Zn2FeIrO6 (P2_1/c) by r²SCAN+U => elastic constant (C44) 70.1 GPa, elastic constant (C55) 74.2 GPa, elastic constant (C66) 80.0 GPa, elastic constant (C15) 9.5 GPa, elastic constant (C25) 6.6 GPa, elastic constant (C35) -9.9 GPa
Ca4GeP4 (P4_2/nmc) by r2SCAN => volume 23.7 Å³ per atom
Zr2Pd2Cu2InGa (P-4m2) by r2SCAN => wavelength (dip in reflectance) 410 nm, reflectance (dip in reflectance) 39 %
PdSnTe4 (P2/m), 119Sn Mössbauer effect by r²SCAN+rVV10 => isomer shift against CaSnO3 or SnO2 (Sn) 2.25 mm/s, quadrupole splitting (Sn) 0.39 mm/s, field gradient Vzz (Sn) -4.44 ×10²¹ V/m², field gradient's asymmetry (Sn) 0.67
K2Cr2GeS6 (C2/m) by r2SCAN => magnetic moment 0.00 μB per atom
Ta6Nb5Pt (Immm) by r2SCAN => mean Bader basin volume (Ta) 17.5 Å³, mean Bader basin volume (Nb) 16.7 Å³, mean Bader basin volume (Pt) 23.1 Å³
CaCd2P2 (P-3m1) by r2SCAN => electron density of states mass 0.18 m_e, effective density of conduction states at 300 K 1.9e+18 per cm³, distance to the next conduction band 0.09 eV, hole mass 0.48 m_e, hole density of states mass 0.92 m_e, effective density of valence states at 300 K 2.2e+19 per cm³
Ag2SeO3 (P2_1/c) by r2SCAN => field gradient Vzz (Se) -32.7 ×10²¹ V/m², field gradient's asymmetry (Se) 0.03
Mg3N2 (P63/mmc) by r2SCAN => hole mass (in the ab plane) 2.4 m_e, hole mass (along c) 48 m_e
HfCu6Ga6 (Immm) by r2SCAN => width of hyperbolic range 0.00 eV, mean interband ε2 from 800 to 2500 nm 39
NaAgNpS3 (P2_1/m) by HSE06 => computed least direct gap 2.10 eV
NiP2 (Pnnm) by r2SCAN => resistivity times mean free path along worst axis 38.3 ×10⁻¹⁶ Ω m²
Sc3CoZn (Fmmm) by r2SCAN => log moment slope with log volume 10.9, hydrostatic bulk modulus 75.0 GPa
CsCu2ICl2 (P2_1/m) by r²SCAN+rVV10 => bulk modulus 19 GPa
ordered Sr0.2Ca0.8S (C2/m) by r2SCAN => electron density of states mass 1.1 m_e, effective density of conduction states at 300 K 2.7e+19 per cm³, distance to the next conduction band 1.18 eV, hole mass 0.91 m_e, hole density of states mass 1.7 m_e, effective density of valence states at 300 K 5.6e+19 per cm³
Sc12Ni5Sb (Immm) by r2SCAN => resistivity times mean free path along worst axis 41.8 ×10⁻¹⁶ Ω m², spin polarisation of current -6 %
La2CoZnN (P4/mmm) by r2SCAN => resistivity times mean free path along worst axis 19.6 ×10⁻¹⁶ Ω m², spin polarisation of current 15 %
YPtAu (Cmcm) by r2SCAN => formation energy -1.03 eV per atom
CsCaUBr6 (P-31c) by r²SCAN+U => other spins edge below the valence band top 2.59 eV, other spins edge above the conduction band bottom 0.51 eV
VCoSi (Pnma) by r2SCAN => bulk modulus 194 GPa
Pd8Bi2S (Immm) by r2SCAN => field gradient Vzz (Bi) -16.9 ×10²¹ V/m², field gradient's asymmetry (Bi) 0.89, quadrupole coupling size (Bi) 173 MHz, highest NQR line (Bi) 26.9 MHz, field gradient Vzz (S) 1.37 ×10²¹ V/m², field gradient's asymmetry (S) 0.76
Y4SnPSe2 (P2/m), 119Sn Mössbauer effect by r²SCAN+rVV10 => isomer shift against CaSnO3 or SnO2 (Sn) 1.92 mm/s, quadrupole splitting (Sn) -0.11 mm/s, field gradient Vzz (Sn) 1.17 ×10²¹ V/m², field gradient's asymmetry (Sn) 0.77
KNaSc2Cl8 (P2/m) by r²SCAN+rVV10 shifted to the HSE06 gap => refractive index at 589 nm (at 33° from a) 1.71, refractive index at 589 nm (along b) 1.78, refractive index at 589 nm (at 35° from c) 1.83
NbBeBi (Cmcm) by r²SCAN+rVV10 => states at the Fermi level per eV per atom of its element (Nb 4d) 0.58, states at the Fermi level per eV per atom of its element (Bi 6s) 0.022, states at the Fermi level per eV per atom of its element (Bi 6p) 0.32